Calculated properties

We ran PBE on AuSbSe2 (C2/m) and found that its volume is 23.9 Å³/atom. We ran HSE06 on the sodium lithium sulfide Na2LiS3 (Amm2) (+1% biaxial strain in the (001) plane) and found that its computed smallest direct gap is 2.754 eV. When intermetallic AgNi3Al4 (P4/mmm) is calculated with r2SCAN, the volume is 12.8 Å³/atom. We ran r2SCAN on the niobium lead sulfide NbPbS2 (P6_3/mmc) and found that its bulk modulus is 77 GPa.